{"compound": "CuIr2Y2", "space_group": "Immm", "method": "MACE-MPA-0 (machine-learned potential)", "average volume per atom [Å³/atom]": 19.9}
{"compound": "Sn2GeSi9", "space_group": "P3m1", "method": "LAK", "average volume per atom [Å³/atom]": 23.1}